Calculated properties

1. the gas-phase dissociation TiCl3(OEt) → TiCl2(OEt) + Cl: CCSD(T)//ωB97X-D3(BJ) (remark: not checked against measurements; some of this molecule's thresholds have a large triples correction) bond dissociation energy D_0 4.12 eV
2. the gas-phase dissociation Co(CO)(NO)(py) → Co(CO)(NO) + pyridine, py: pyridine: ωB97M-V//ωB97X-D3(BJ) (remark: not checked against measurements; spin-contaminated) bond dissociation energy D_0 1.27 eV
3. the gas-phase dissociation Pt(MeCp)Me → Pt(MeCp) + CH3: CCSD(T)//ωB97X-D3(BJ) (remark: not checked against measurements; a ground state's spin is unsure) bond dissociation energy D_0 2.93 eV
4. the gas-phase dissociation GeF(hmds) → GeF + hmds, hmds: bis(trimethylsilyl)amido: B2GP-PLYP-D3(BJ)//ωB97X-D3(BJ) (remark: not checked against measurements) bond dissociation energy D_0 4.21 eV
5. gas-phase dissociation CoCp(CO)(CNMe) → Co(CO)(CNMe) + Cp, CNMe: methyl isocyanide: ωB97M-V//ωB97X-D3(BJ) (remark: not checked against measurements) bond dissociation energy D_0 3.15 eV
6. gas-phase dissociation Co(CO)2(NO)(py) → Co(CO)2(py) + NO, py: pyridine: r²SCAN-D4//ωB97X-D3(BJ) (remark: not checked against measurements) bond dissociation energy D_0 2.51 eV
7. the gas-phase dissociation WOCl4(py) → WOCl3(py) + Cl, py: pyridine: r²SCAN-D4//ωB97X-D3(BJ) (remark: not checked against measurements) bond dissociation energy D_0 2.61 eV
8. the gas-phase dissociation PMe2(NiPr2) → PMe2 + NiPr2: ωB97M-V//ωB97X-D3(BJ) (remark: not checked against measurements) bond dissociation energy D_0 2.97 eV
9. gas-phase dissociation SbCl2(OiPr) → SbCl2 + OiPr: B2GP-PLYP-D3(BJ)//ωB97X-D3(BJ) (remark: not checked against measurements) bond dissociation energy D_0 3.27 eV
10. gas-phase dissociation SbH2(OtBu) → SbH2 + OtBu: ωB97M-V//ωB97X-D3(BJ) (remark: not checked against measurements) bond dissociation energy D_0 2.69 eV
11. gas-phase dissociation Ti(NHMe)(NMe2)3 → Ti(NMe2)3 + NHMe: r²SCAN-D4//ωB97X-D3(BJ) (remark: not checked against measurements) bond dissociation energy D_0 3.54 eV
12. gas-phase dissociation MnCp(CO)2(OH2) → Mn(CO)2(OH2) + Cp: PBE0-D3(BJ)//ωB97X-D3(BJ) (remark: not checked against measurements; the double hybrid and the other functionals disagree) bond dissociation energy D_0 3.54 eV
13. the gas-phase dissociation InMe2(SiMe3) → InMe(SiMe3) + CH3: CCSD(T)//ωB97X-D3(BJ) (remark: not checked against measurements) bond dissociation energy D_0 2.67 eV
14. gas-phase dissociation PdF(acac) → Pd(acac) + F, acac: acetylacetonato: PBE0-D3(BJ)//ωB97X-D3(BJ) (remark: not checked against measurements) bond dissociation energy D_0 3.46 eV
15. the gas-phase dissociation Nb(SiMe3)F4 → NbF4 + SiMe3: r²SCAN-D4//ωB97X-D3(BJ) (remark: not checked against measurements) bond dissociation energy D_0 2.00 eV
16. gas-phase dissociation BMe3(NHMe2) → BMe2(NHMe2) + CH3: PBE0-D3(BJ)//ωB97X-D3(BJ) (remark: not checked against measurements) bond dissociation energy D_0 3.92 eV